Calculated properties

With r2SCAN+rVV10 with HSE06 band edges, we obtain for V_{Sb} in ordered Ga0.875Al0.125Sb in F-43m (site 16e at 0.37 0.37 0.37, in the growth that favours it most) (remark: further charges may be stable) a formation energy with Fermi level in mid gap of 2.80 eV.
Calculations on N_{S} in AgCu2PS4 in I-42m (in the growth that favours it most) with r2SCAN with HSE06 band edges (remark: further charges may be stable) yield a formation energy with Fermi level at valence band top (charge +1) of 2.92 eV and a formation energy with Fermi level at valence band top (charge -1) of 2.86 eV.
With r2SCAN+rVV10 with HSE06 band edges, we obtain for V_{Te} in Ag2ZnSiTe4 in I-4 (remark: further charges may be stable) a unpaired electrons (charge +2) of 0.00, a unpaired electrons (charge 0) of 0.00, a unpaired electrons (charge -1) of 1 and a unpaired electrons (charge -2) of 0.00.
With r2SCAN, we obtain for Y5S7 (101) in C2/m (outermost layer S, subsurface S, S and Y) a surface energy of 0.71 J/m2.
With r2SCAN, we obtain for the (11-20) surface of Sr6CaZr(BO3)6 in R-3 (ending in O over half a plane of Sr and Sr, from the bulk band edges) an ionization energy of 4.42 eV.
Calculations on paired Pd-on-Ti and Ti-on-Pd antisites in Ti2Pd3 in Cmcm (charge: 0) with r2SCAN yield an energy to exchange two nearby atoms of 0.76 eV.
With HSE06, we obtain for the (V_{Ga}–N_{O}) defect complex in monoclinic Ga2O3 (remark: N_O–v_Ga(+1) can rearrange into a lower defect; N_O–v_Ga can rearrange into a lower defect) a metastable transition level above valence band (+2/+1) of 1.70 eV, a metastable transition level below conduction band (+2/+1) of 2.49 eV, a metastable transition level above valence band (+1/0) of 3.35 eV and a metastable transition level below conduction band (+1/0) of 0.84 eV.
Calculations on Cs2Ni(NO3)4 (010) in P-1 (outermost layer O (out of 3 O), subsurface N, 2 O (out of 3 O) and O, from the bulk band edges) with HSE06 yield an ionization energy of 7.81 eV.
With r2SCAN, we obtain for Ta3S2 in Aem2 a formation energy of -0.88 eV/atom.
With r2SCAN, we obtain for Gd2Ni2In (010) in Cmmm (outermost layer half a plane of In, subsurface Gd) an outer atoms move out from slab middle (In) of -0.14 Å.
With r2SCAN with HSE06 band edges, we obtain for Pr_{La} in orthorhombic LaScO3 (in the growth that favours it most) a formation energy with Fermi level in mid gap of -0.02 eV.
Calculations on Mg_{Te} in MgTe2O5 in Pbcn with DD-RSH-CAM yield a transition level above valence band (-1/-2) of 1.69 eV and a transition level below conduction band (-1/-2) of 2.56 eV.
With r2SCAN with HSE06 band edges, we obtain for Cl_{O} in ScVO2(SeO3)2 in P21/c (site 4e at 0.42 0.06 0.13, in the growth that favours it most) a formation energy with Fermi level at valence band top (charge +1) of -0.77 eV, a formation energy with Fermi level at valence band top (charge 0) of 1.07 eV and a formation energy with Fermi level at valence band top (charge -1) of 5.08 eV.
Calculations on O_{i} in Ga2GeO5 in Cmcm with r2SCAN with HSE06 band edges yield a zero phonon line (electron capture at charge -1) of 2.44 eV and a relaxation energy (electron capture at charge -1) of 3.00 eV.
Calculations on TmRhGe (100) in Pnma (outermost layer half a plane of Tm, subsurface Rh) with r2SCAN yield a work function of 3.58 eV.
Calculations on the (V_{As}–Te_{As}) defect complex in cubic AlAs with HSE06 (remark: Te_As–v_As can rearrange into a lower defect; shallow levels aren't counted) yield a highest stable charge of 2 e.
With r2SCAN+rVV10 with HSE06 band edges, we obtain for Cr on Y's site in YAuS2 in R-3m an emission width at 300 K (hole capture at charge -1) of 0.40 eV.
Calculations on Se_{Zn} in ordered ZnSe0.5S0.5 in P-4m2 (in the growth that favours it most) with r2SCAN with HSE06 band edges yield a formation energy with Fermi level at valence band top (charge +2) of 1.16 eV, a formation energy with Fermi level at valence band top (charge +1) of 1.34 eV, a formation energy with Fermi level at valence band top (charge 0) of 1.96 eV, a formation energy with Fermi level at valence band top (charge -1) of 3.97 eV and a formation energy with Fermi level at valence band top (charge -2) of 5.99 eV.
With DD-RSH-CAM, we obtain for N_{S} in wurtzstannite Cu2HgGeS4 (site 2a at 0 0.71 0.65) a transition level above valence band (0/-1) of 1.09 eV and a transition level below conduction band (0/-1) of 0.50 eV.
Calculations on Y2CuO4 (311) in Cmce (outermost layer half a plane of O, subsurface 2 O and O) with r2SCAN yield a moment within spheres of topmost atoms (Cu) of 0.46 μB.
Calculations on the (110) surface of CuBS2 in I-42d (ending in S over CuB) with r2SCAN yield a computed gap at face of 1.52 eV.
With r2SCAN+rVV10 with HSE06 band edges, we obtain for Mg_{Cu} in stannite Cu2HgSnTe4 (in the growth that favours it most) (remark: further charges may be stable) a formation energy with Fermi level at valence band top (charge +1) of 0.20 eV and a formation energy with Fermi level at valence band top (charge 0) of 0.58 eV.
Calculations on Cl migration by the vacancy mechanism in MoS2 (bulk 2H, on S's site, paired with a vacancy of S, charge +1) with HSE06 (remark: In r2SCAN, at the highest saddle, a mostly empty level lies below the host's valence edge, so the defect may not quite hold this charge there; this method missed its lab check) yield a migration barrier (within the (0 0 1) plane) of 3.11 eV.
With r2SCAN+rVV10 with HSE06 band edges, we obtain for V_{Al} in ordered In0.5Al0.5As in R3m (remark: further charges may be stable) an emission width at 300 K (hole capture at charge -1) of 0.23 eV.
With HSE06, we obtain for Se on Zn's site in Zn4TeSe3 in R3m (site 3a at 0 0 0.49) (remark: further charges may be stable) a transition level above valence band (0/-1) of 1.02 eV, a transition level below conduction band (0/-1) of 0.49 eV, a transition level above valence band (-1/-2) of 1.19 eV and a transition level below conduction band (-1/-2) of 0.32 eV.
With r2SCAN, we obtain for Ta2Ru (001) in I4/mmm (outermost layer half a plane of Ru, subsurface Ta) a work function of 3.60 eV.
Calculations on Ba2AuAl in R3m with r2SCAN+rVV10 yield an exfoliation energy of 29.3 meV/Å², an exfoliation energy of 134 meV/atom, a layer states at Fermi level of 0.20 per eV per atom, a layer band overlap of 0.20 eV and a layer work function of 2.40 eV.
Calculations on N on O's site in Bi6MgO8(SO4)2 in C2 (site 4c at 0.12 0.68 0.17) with HSE06 yield a transition level above valence band (+3/+2) of 0.28 eV and a transition level below conduction band (+3/+2) of 4.03 eV.
With HSE06, we obtain for BiInSe2 (01-12) in R3m (outermost layer half a plane of In, subsurface Se, from the bulk band edges) an ionization energy of 4.34 eV.
With r2SCAN+U, we obtain for K2Ni(H2P2O7)2·2H2O (100) in P-1 (outermost layer H (out of HO), subsurface O (out of HO) and K) an outer atoms move out from slab middle (H) of -1.09 Å.
Calculations on Cl_{O} in RbLuO2 in R-3m with r2SCAN with HSE06 band edges (remark: further charges may be stable) yield a transition level below conduction band (+1/0) of 0.04 eV.
With r2SCAN, we obtain for ZnAlPSe (11-20) in R3m (outermost layer ZnAlPSe, subsurface ZnAlPSe) an outer atoms move out from slab middle (Zn) of -0.39 Å, an outer atoms move out from slab middle (P) of 0.13 Å, an outer atoms move out from slab middle (Al) of -0.51 Å and an outer atoms move out from slab middle (Se) of 0.22 Å.